DFT results

At the r2SCAN+rVV10 level, the 5-cation-layer unsupported (100) slab of polar Pmn2_1 HfO2 (orientation given in the axes of a 3.4 × 5.1 × 3.8 Å cell, both faces clean) (remark: not checked against measurements) shows a ⟨q_Bader⟩ of cations in cation layer 1 (surface layer = 1, average of both faces) of 2.57 e, a ⟨q_Bader⟩ of cations in cation layer 2 (surface layer = 1, average of both faces) of 2.66 e and a ⟨q_Bader⟩ of cations in cation layer 3 (surface layer = 1, average of both faces) of 2.64 e.